DFT results

Within ωB97M-V/SMD//B3LYP-D4 with 12 explicit outer waters, the aqueous [Hf(C2H4NO2)2(OH)2(H2O)] complex (pentagonal bipyramidal, singlet, ligand bound by 2 amine N and 2 carboxyl O; ligand, in any protonation state: glycinate) is found to have a total outer-water charge (IAO) of -0.12 e.
Diffusion of interstitial N in Al2Pt [#225] (at the highest-energy saddle point for 3D diffusion, N coordinated by 2 Al and 1 Pt) was studied in DFT-r2SCAN (remark: rough, from a coarse k-mesh), where its V_rel equals 8.9 Å^3.
Within r²SCAN ΔSCF on HSE06 geometries, a Ge atom (bonded to 4 O at 1.73 to 1.75 Å; 1.6 Å into the amorphous GeO2 from the interface) in a stack of structural model 2 of GeO2 on (001)-oriented Ge (remark: atoms' shifts narrowly missed their lab check; one small model of the interface; includes this model's interface dipole) is found to have a Ge 2p core-electron binding energy shift (ΔCEBE), with the average inside the germanium set to zero of 1.93 eV.
A P atom (in Cl2P; bonded to 2 Cl, and to 2 Si of the surface) of reacted PCl3 (split into Cl2P (on Ni and Si) and Cl (on Si)) on clean NiSi(010) surface (indexed in Pnma with b as the shortest axis) (adsorbed at an areal density of 0.89/nm²) was studied in PBEsol ΔSCF on r²SCAN+rVV10 geometries (remark: not checked against measurements; the thin slab distorts; the surface is metastable, as it has a lower form; other products may be lower), where its XPS chemical shift of P 2p3/2 vs. P bonded to 3 Cl in PCl3(g) (adsorbate-free surface work function added) equals -3.84 eV.
Within rev-vdW-DF2//r²SCAN+rVV10, the etch step *Al + *NH2 + HF(g) + HF(g) → *Al-F + HF(g) + NH3(g) (HF turning NH2 into NH3, with a second HF as the proton's relay) on AlN(10-10) surface with one NH2 on every surface Al atom and one H on every surface N atom (0.93 nm² surface cell) (remark: not checked against measurements; a higher saddle may lie on the way; the saddle covers only a later part of the step; the saddle covers only part of the step) is found to have a reverse activation energy relative to the adsorbed products of 0.04 eV.
Within HSE06 on r²SCAN geometries, an O atom (bonded to 1 In and 2 Ga; 3.22 Å from the defect) at interstitial H (charge +1; as a hydroxyl; nearest metals Ga at 2.3 Å, Zn at 2.5 Å, Zn at 2.9 Å, In at 3.0 Å and In at 3.1 Å) in amorphous phase of In-Ga-Zn-O with 2:2:1 cation stoichiometry (remark: such values missed their lab check; a learned potential made the glass) is found to have a NQCC C_Q for ¹⁷O of -4.19 MHz.
Within RPBE + dilute-defect thermodynamics, MoAl5 [#167] (0.2 at% Mo above stoichiometry) (remark: the same calculation in r2SCAN missed its lab check on diffusion in compounds; a lower path may exist) is found to have a total effective activation energy for diffusion perpendicular to the c axis by vacancy pairs (divacancies) at 300 °C, formation plus migration of 6.58 eV and an Ea,eff(Mo_i, basal, 300 °C), formation + migration of 4.86 eV.
Within r²SCAN-D4//ωB97X-D3(BJ), the gas-phase dissociation NiO(OH) → Ni(OH) + O (remark: not checked against measurements) is found to have a 0 K bond dissociation energy of 4.41 eV.
The reaction Si-N + H2O → Si-OH + H-N of one molecule with one Si-N bond in hydrogenated amorphous silicon carbon nitride (SiCN:H) with 21 at.% H (model composition Si46N32C26H28) (at one 1.81 Å bond picked as typical, with the attacked Si bonded to 3 N and 1 C, and the leaving N to 3 Si at angles of 113° and 121° to the bond, in the product) was studied in r²SCAN+rVV10 (remark: the glass is a bond-switching model; other bonds change too), where its Si(attacked)–N(leaving) distance equals 2.67 Å, its distance from the molecule-derived O to the attacked Si site equals 1.71 Å, its distance between the attacking molecule's oxygen and the transferring hydrogen equals 1.98 Å and its d(N_leaving–H_transferred) equals 1.02 Å.
a layer of adsorbed C5H5 on the Co/Si-terminated CoSi(100) slab (surface cell area 1.17 nm²) was studied in optB88-vdW//rev-vdW-DF2 (remark: not checked against measurements), where its mean energy of formation per adsorbate from CH4(g) and H2(g) at 0.9 per nm² equals 4.78 eV, its mean energy of formation per adsorbate from CH4(g) and H2(g) at 1.7 per nm² equals 4.79 eV, its mean energy of formation per adsorbate from CH4(g) and H2(g) at 2.6 per nm² equals 4.90 eV, its mean energy of formation per adsorbate from CH4(g) and H2(g) at 3.4 per nm² equals 5.06 eV, its mean energy of formation per adsorbate from CH4(g) and H2(g) at 4.3 per nm² equals 5.37 eV and its mean energy of formation per adsorbate from CH4(g) and H2(g) at 5.1 per nm² equals 5.77 eV.
the reaction [Au(H2O)2]⁺ + NH2OH ⇌ [Au(NH2OH)(H2O)]⁺ + H2O in aqueous solution (ligand, in any protonation state: hydroxylamine) was studied in DLPNO-CCSD(T)/CBS//B3LYP-D4 plus ωB97M-V/SMD solvation with no outer waters (remark: the same calculation in ωB97M-V/SMD missed its lab check; the method's mean absolute error on like measurements is 9.5 log units), where its log10 of the stability constant at 25 °C equals 11.6.
a (001)-oriented anatase TiO2/ZrO2 superlattice (repeat unit of 2 then 2 cation planes, zero applied stress, space group P21/m, ideal anatase parent-cell axes, a ≤ b) was studied in PBEsol on r²SCAN+rVV10 geometries (remark: not checked against measurements), where its mean Born effective charge Z*aa of O equals -2.88 e, its ⟨Z*bb⟩ of O equals -2.75 e and its mean Born effective charge Z*cc of O equals -2.62 e.